DFT results

Within BLYP, trigonal Ba2 H2 Se1(10-11) (space group P-3m1) (thickness t = 6.9 Å) is found to have an EA of 0.9 eV.
Within HSE06, hexagonal Au3 Pt1(11-20) (space group P-6m2) (thickness t = 7.0 Å) is found to have a calculated bandgap energy of 0.0 eV.
Within HISS, a neutral vacant selenium site (VSe) (6-fold site) in a sheet of Bi2 S1 Se2 (supercell size: 35 atoms) (remark: doubtful) is found to have an EA of 5.2 eV.
An iron atom occupying a molybdenum lattice site (FeMo) (next to 6 Mo, 4 Nb and 4 Ti) in monoclinic Mo3 Nb1 Ti2 (space group C2) (site fraction 1/12) was studied in HSE06, where its energy of substitution equals 1.5 eV.
Within PBEsol, a rubidium atom occupying a barium lattice site (RbBa) in rhombohedral Ba2 La1 O6 Ru1 (space group R-3) (site fraction 1/6) (remark: not the ground state) is found to have a total magnetization of the cell of 8 Bohr magnetons and a largest local magnetic moment (spin contribution) of 1.530 Bohr magnetons.
Within WC, a neutral Pt vacancy (11-fold site) in Pt2Zn3Sn2 (space group P63/mmc) (42-atom cell) is found to have an electronic density of states near the Fermi level (within about 0.4 eV) of 0.279 states/eV per atom.
Within PBEsol, the neutral oxygen interstitial (O_i) in orthorhombic La3 Sb2 Sn1 (space group Immm) (relative to the pure elements, supercell of 30 atoms) is found to have a defect formation energy of -3.3 eV.
monoclinic Co2 Mg3 Y4 (space group P2/m) was studied in PBEsol, where its average volume per atom equals 23 Å³ per atom.
monoclinic La6 P5 S1(010) (space group C2/m) (thickness t = 12.6 Å) was studied in optB88-vdW (remark: doubtful: it includes the strain energy of another functional's geometry), where its E_surf equals 1.5 J/m2.
Mg substituting for Si in Si (space group Ia-3) (1 in 64) was studied in GFN1-xTB (tight binding), where its calculated energy gap between occupied and unoccupied states equals 0.000 eV.
Within PBEsol, neutral iron on the iridium site (FeIr) in tetragonal Fe1 Ir2 Mg1 (space group P4/mmm) (supercell size: 32 atoms) is found to have an electronic density of states near the Fermi level (within about 0.4 eV) of 0.883 states/eV per atom, a degree of spin polarisation around EF of -1.25 %, a total magnetization of the cell of 1.961 Bohr magnetons and a largest local magnetic moment (spin contribution) of 2.266 Bohr magnetons.
orthorhombic Al3 Nb2 Ru6 Ti1(001) (space group Immm) (thickness t = 19.4 Å) was studied in PBEsol, where its E_surf equals 2.7 J/m2.
Within r2SCAN+D4, a neutral La-on-Ag antisite (16-fold site) in LaAg5 (space group F-43m) (24-atom cell, La-rich) is found to have a defect formation energy of 0.5 eV.
trigonal Ru7 Ta3 Ti2 (space group P-3m1) was studied in MS0 (remark: doubtful: it includes the strain energy of another functional's geometry), where its formation energy per atom equals -0.2 eV/atom.
monoclinic Ag1 Au3 Ga4 Mg4 Zr2 (space group Pm) was studied in PBEsol, where its power reflection coefficient at 589 nm equals 49.19 %, its n(589 nm) equals 3.375, its imaginary part of the refractive index at 589 nm equals 2.726, its n(193 nm) equals 0.867 and its imaginary part of the refractive index at 193 nm equals 1.964.
A neutral vacant tellurium site (VTe) (site 5 of 6) in monoclinic Ta1 Te3 (space group P21/m) (supercell size: 32 atoms) was studied in r2SCAN+D3(BJ), where its average outward movement of the atoms coordinating the defect site equals 0.093 Å and its maximum change in position of a host atom equals 0.193 Å.